DFT results

## VSi2 (P6_222), (10-11) slab, outer planes as cut: VSi/V/VSi/Si at depths of 0.0/0.6/1.1/1.7 Å
RPBE//rev-vdW-DF2 results
remark: not checked against measurements
work function: 3.91 eV
measured: VSi2 (P6222): work function = 3.2 eV (298 K)

## Cl impurity diffusion in bulk bcc-Mo
DFT-r2SCAN results
remark: this method missed its lab check
activation energy including any defect formation: 3.07 eV

## gaseous tris(dimethylamino)silane (SiH(NMe2)3), N atom (bonded to 2 C and Si; one of 3 alike), in the isolated-molecule limit
r2SCAN ΔSCF on r2SCAN+rVV10 geometries results
core-level N 1s binding energy (from the vacuum level, calibrated to one measured line): 403.75 eV
core-level N 1s binding-energy shift (relative to N bonded to 3 H in gaseous NH3): -1.77 eV
initial-state part of the N 1s shift (relative to N bonded to 3 H in gaseous NH3): -0.06 eV
final-state (screening) part of the N 1s shift (relative to N bonded to 3 H in gaseous NH3): -1.71 eV

## dehydrated amorphous SiO2 surface exposing strained silicon atoms and bearing 1.4 free OH groups per square nanometer, C atom (in C9H24N3Zr; bonded to 2 H, N and C; C-N 1.47 Å, C-C 1.53 Å) of reacted Zr(NEtMe)4 (split into C9H24N3Zr (on O and Si) and C3H8N (on Si)), adsorbed at an areal density of 0.69/nm²
r2SCAN ΔSCF on r2SCAN+rVV10 geometries results
remark: not checked against measurements; one small patch, and a learned potential made the glass; the surface is metastable, as it has a lower form; other products may be lower
core-level C 1s binding-energy shift (relative to C bonded to 2 H, N and C in gaseous Zr(NEtMe)4): -0.43 eV
initial-state part of the C 1s shift (relative to C bonded to 2 H, N and C in gaseous Zr(NEtMe)4): 0.25 eV
final-state (screening) part of the C 1s shift (relative to C bonded to 2 H, N and C in gaseous Zr(NEtMe)4): -0.68 eV

## the gas-phase reaction Hf(NMe2)(OiPr)3 → Hf(OiPr)3 + NMe2
a collision-limit estimate on ωB97M-V//PBE0-D3(BJ) results
remark: not checked against measurements
log10 of an upper bound on the high-pressure rate constant in s⁻¹ (200 °C): -21.3
log10 of an upper bound on the high-pressure rate constant in s⁻¹ (300 °C): -14.0
log10 of an upper bound on the high-pressure rate constant in s⁻¹ (400 °C): -8.9

## F–In pair (neutral atoms, isolated), lowest-energy state found, with respect to the isolated atoms
scalar-relativistic PBE0 results
remark: not checked against measurements
interaction energy (0.5 Å apart): 883.2 eV
interaction energy (0.6 Å apart): 492.5 eV
interaction energy (0.7 Å apart): 289.0 eV
interaction energy (0.8 Å apart): 176.5 eV
interaction energy (0.9 Å apart): 111.1 eV
interaction energy (1 Å apart): 70.55 eV

## pseudomorphic Pt on TiN(111) with a full monolayer of O on the next N sites
r2SCAN+rVV10 results
remark: this method missed its lab check on wetting; an idealized termination
energy per atom to add monolayer 1 from the unstrained bulk metal (negative if it wets): 1.94 eV
energy per atom to add monolayer 2 from the unstrained bulk metal: 0.08 eV
energy per atom to add monolayer 3 from the unstrained bulk metal: 0.07 eV
change in surface energy from the first monolayer, against the bulk metal: 4.03 J/m²
binding energy per atom of the first monolayer against free atoms (positive if bound): 4.17 eV

## acetylacetone (enol) adsorbed on Si(100)-(2×1), with one H on each dimer atom, coverage 0.85 per nm², reacted: C5H9O2 (with H from the surface, on Si)
r2SCAN+rVV10 results
remark: not checked against measurements; other products may be lower
reactive adsorption energy from the gas (negative if exothermic): -1.13 eV